DFT results

Formula, Case, Functional, Remark, Energy of segregation from the slab's innermost layers (negative when energetically favourable) [eV per La]
"substrate-free Hf0.5Zr0.5O2 film 6 cation layers thick, cut parallel to the (101) plane of the tetragonal P42/nmc crystal", "indexed on a 3.6 × 3.6 × 5.2 Å cell, Hf and Zr in alternate planes, 1×2 cell, bare, doped with 2 La for Hf and 1 O vacancy per 90 Å² cell, dopants in the second cation layer at the face with the lower vacuum level before doping", LDA on r²SCAN+rVV10 geometries, the same calculation in r2SCAN+rVV10 missed its lab check; the doped film is only metastable with the dopants in the middle, -0.661
a free-standing (001) film of 6 cation layers cut from monoclinic (P21/c) ZrO2, "2×1 cell, bare, doped with 1 La for Zr and 1 F for O per 54 Å² cell, dopants in the outermost cation layer", r²SCAN+rVV10, this method missed its lab check, -1.803